DFT results

According to rev-vdW-DF2//r2SCAN+rVV10, Si(NCO)4 adsorbed on a full inhibitor layer of (dimethylamino)trimethylsilane (bound by SiMe3(NMe2) + H* → SiC3H9* + C2H7N; 2.8 per nm²) on a-SiO2 with a surface OH coverage of 4.1 per nm² (in-plane cell area 1.45 nm²) (remark: not checked against measurements; one patch of a glass that a learned potential made; the slab has a lower form) has a molecular adsorption energy (negative if bound) of -0.60 eV.

According to r2SCAN+rVV10, H2O adsorbed on a full inhibitor layer of octylphosphonic acid (bound by OctPO3H2 + OH* → PC8H17O3* + H* + H2O; 5.0 per nm²) on a-HfO2 with a surface OH coverage of 6.7 per nm² (in-plane cell area 1.19 nm²) (remark: this method missed its lab check on layers' densities and losses; one patch of a glass that a learned potential made) has a molecular adsorption energy (negative if bound) of -0.31 eV.

According to r2SCAN+rVV10, bis(ethylcyclopentadienyl)ruthenium adsorbed on a full inhibitor layer of iodoethane (bound by EtI → C2H5* + I*; 1.7 per nm²) on clean (100) surface of TiN (in-plane cell area 1.78 nm²) (remark: not checked against measurements) has a molecular adsorption energy (negative if bound) of -1.62 eV.

According to rev-vdW-DF2//r2SCAN+rVV10, MoF6 adsorbed on bare Ru(10-10) (0.92 nm² cell) (remark: this method missed its lab check on desorption; its electronic state is in doubt; r2SCAN+rVV10's magnetism here may be an artefact) has a molecular adsorption energy (negative if bound) of -2.74 eV.

According to r2SCAN+rVV10, SiH2I2 adsorbed on a full inhibitor layer of aniline (bound by aniline → C6H6N* + ½ H2; 2.7 per nm²), less one molecule per cell, on bare W(110) (1.48 nm² cell) (remark: not checked against measurements) has a molecular adsorption energy (negative if bound) of -3.94 eV.

At the rev-vdW-DF2//r2SCAN+rVV10 level, Mo(CO)6 adsorbed on a full inhibitor layer of (dimethylamino)dimethyl(octyl)silane (bound by SiMe2(nOct)(NMe2) → SiC12H28N* + ½ H2; 2.6 per nm²) on clean (110) facet of Mo (in-plane cell area 1.54 nm²) (remark: not checked against measurements) shows a molecular adsorption energy (negative if bound) of -0.48 eV.

At the rev-vdW-DF2//r2SCAN+rVV10 level, tetrakis(dimethylamido)hafnium adsorbed on a full inhibitor layer of 1,3-diisopropylimidazol-2-ylidene (bound by IiPr → IiPr*; 1.3 per nm²), less one molecule per cell, on clean (111) facet of Cu (in-plane cell area 1.48 nm²) (remark: not checked against measurements) shows a molecular adsorption energy (negative if bound) of -1.04 eV.

At the r2SCAN+rVV10 level, H2O adsorbed on a full inhibitor layer of butylphosphonic acid (bound by BuPO3H2 → PC4H10O3* + H*; 3.8 per nm²) on bare TiSi2(001) in the C54 phase (in-plane cell area 1.57 nm²) (remark: this method missed its lab check on layers' densities and losses; includes a rearrangement of the surface; the slab has a lower form) shows a molecular adsorption energy (negative if bound) of -0.93 eV.

At the rev-vdW-DF2//r2SCAN+rVV10 level, HfCl4 adsorbed on a full inhibitor layer of butylphosphonic acid (bound by BuPO3H2 → PC4H10O3* + H*; 2.8 per nm²), less one molecule per cell, on model of the native oxide film on cobalt, wurtzite CoO(0001) with bridging OH at a surface density of 5.7 nm⁻² (in-plane cell area 1.40 nm²) (remark: not checked against measurements; includes a rearrangement of the surface; this method nearly closes the oxide's gap) shows a molecular adsorption energy (negative if bound) of -2.67 eV.

According to r2SCAN+rVV10, MoO2Cl2 adsorbed on a full inhibitor layer of aniline (bound by aniline → C6H6N* + H*; 2.7 per nm²) on adsorbate-free (010) face of NiSi (Miller indices referred to the Pnma cell with b shortest) (in-plane cell area 1.13 nm²) (remark: not checked against measurements; the slab has a lower form) has a molecular adsorption energy (negative if bound) of -3.10 eV.

At the HSE06-D3(BJ)//r2SCAN+rVV10 level, tricarbonyl(trimethylenemethane)ruthenium adsorbed on Ge(100)-(2×1), with one H on each dimer atom (1.28 nm² cell) (remark: not checked against measurements) shows a molecular adsorption energy (negative if bound) of -0.54 eV.

At the HSE06-D3(BJ)//r2SCAN+rVV10 level, tetrakis(tert-butoxo)hafnium adsorbed on bare amorphous Al2O3 substrate (in-plane cell area 1.11 nm²) (remark: not checked against measurements; crowded by its periodic images; one patch of a glass that a learned potential made) shows a molecular adsorption energy (negative if bound) of -4.00 eV.

At the r2SCAN+rVV10 level, H2 adsorbed on amorphous Ta2O5 with 4.7 OH per nm², carrying the product of O-H* + MoCp2H2 → O-MoH(C5H5)2* + H2 (1.27 nm² cell) (remark: not checked against measurements; one patch of a glass that a learned potential made; the precursor's own reaction is doubtful; the slab has a lower form) shows a molecular adsorption energy (negative if bound) of -0.08 eV.

According to ωB97M-V//r2SCAN+rVV10, tris(acetylacetonato)iridium adsorbed on amorphous Si3N4 film surface with NH2 and NH site densities of 4.3 and 4.3 nm⁻², respectively (in-plane cell area 2.33 nm²) (remark: not checked against measurements; one patch of a glass that a learned potential made; the slab has a lower form) has a molecular adsorption energy (negative if bound) of -1.18 eV.

At the rev-vdW-DF2//r2SCAN+rVV10 level, bis(ethylcyclopentadienyl)ruthenium adsorbed on a full inhibitor layer of butylphosphonic acid (bound by BuPO3H2 → PC4H10O3* + ½ H2; 5.4 per nm²), less one molecule per cell, on clean (0001) facet of Co (in-plane cell area 1.47 nm²) (remark: not checked against measurements) shows a molecular adsorption energy (negative if bound) of -0.68 eV.